Computed values

We ran r2SCAN with HSE06 band edges on Er-site Mg (MgEr) in erbium hafnium sulfide Er₂HfS₅ (Pnma, no. 62) (Δμ at the growth limit of lowest defect ΔHf) (remark: further charges may be stable) and found that its formation energy at the VBM for charge state +1 is 1.86 eV, its formation energy at the VBM for charge state 0 is 1.73 eV and its formation energy at the VBM for charge state -1 is 1.81 eV.
When a (112̄0)-oriented NiBa₂TeO₆ surface (R3̄m, no. 166) (2 O termination above Ba₂NiTeO₂, from the bulk band edges) is calculated with r2SCAN+U, the ionization potential (IP) is 6.41 eV.
When O-site F (FO) in rutile HfO₂ (P4₂/mnm, no. 136) is calculated with r2SCAN with HSE06 band edges, the number of unpaired spins in charge state +1 is 0.00, the number of unpaired spins in charge state 0 is 1 and the number of unpaired spins in charge state -1 is 0.00.
When a (0001)-oriented V₂CP MAX phase surface (P termination above V and, on the other side, V termination above C) is calculated with r²SCAN, the average surface energy is 2.81 J/m2 and the isotropic part of the mean tensile surface stress is 5.5 N/m.
When Si on C's site next to a vacancy of C in C (Fd-3m) is calculated with HSE, the total magnetization for charge state q = +1 is 1 μ_B, the total magnetization for charge state q = 0 is 2 μ_B, the total magnetization for charge state q = -1 is 1 μ_B and the total magnetization for charge state q = -2 is 0 μ_B.
When a F vacancy (VF) in ZrPO₄F (C2/c, no. 15) is calculated with DD-RSH-CAM (remark: further charges may be stable), the (+/0) CTL above the VBM is 6.14 eV, the (+/0) CTL below the CBM is 2.54 eV, the (0/-) CTL above the VBM is 6.68 eV and the (0/-) CTL below the CBM is 2.00 eV.
When Ba-site K (KBa) in BaB₂Se₄ (Cccm, no. 66) is calculated with HSE (remark: further charges may be stable), the (0/-) CTL above the VBM is 0.15 eV and the (0/-) CTL below the CBM is 2.39 eV.
When a (001)-oriented IrSiSe surface (P2₁/c, no. 14) (Se termination above Si, from the bulk band edges) is calculated with HSE, the ionization potential (IP) is 5.73 eV.
When the (001) surface of LaNi2In (Pmma) (ending in In over La) is calculated with r²SCAN, the work function is 3.56 eV.
We ran r²SCAN on the (131) facet of holmium nickel silicide HoNiSi₂ (Cmcm, no. 63) (Ni termination above Si) and found that its work function is 4.10 eV.
We ran r²SCAN on the (100) facet of manganese niobium selenide MnNb₂Se₄ (C2/m, no. 12) (a half layer of Mn termination above Se) and found that its isotropic surface stress f (tensile positive) is 0.4 N/m.
We ran r2SCAN+rVV10 on a (101̄)-oriented ZnBa₂AsN surface (P2₁/m, no. 11) (As termination above Ba) and found that its empty surface state depth below EC is 0.16 eV and its isotropic surface stress f (tensile positive) is -0.1 N/m.
When a (101̄0)-oriented intermetallic Zr₃Co₂CuAl₃ surface (P6̄2m, no. 189) (Al termination above Co) is calculated with r²SCAN, the work function is 4.36 eV.
When a (111)-oriented MgAgAs-type PtTiGe surface (Ti termination above Pt, from the bulk band edges) is calculated with r²SCAN, the ionization potential (IP) is 3.86 eV.
When Mg-site Li (LiMg) in magnesium gallium fluoride MgGaF₅ (C222₁, no. 20) is calculated with r2SCAN with HSE06 band edges (remark: further charges may be stable), the ZPL of the conduction-band-to-defect transition (initial charge state 0) is 5.20 eV, the lattice relaxation energy for electron capture by the 0 charge state is 2.19 eV, the avg. phonon energy (e⁻ capture at q = 0) is 45 meV, the HR factor S, lower limit (e⁻ capture, charge state 0) is 49.1, the classical CC-diagram barrier to nonradiative electron trapping by a defect of charge 0 is 1.03 eV and the free-to-bound emission peak (radiative electron capture, initial q = 0) is 3.01 eV.
When the (001) facet of zirconium telluride Zr₃Te₂ (I4/mmm, no. 139) (Te termination above Zr) is calculated with r2SCAN+rVV10, the out-of-plane displacement of outer tellurium atoms (positive away from the slab centre) is 0.01 Å.